Calculated properties

At the r2SCAN+rVV10 level, C2Li7Nd (P4/mmm) shows an atomic volume of 20 Å³ per atom.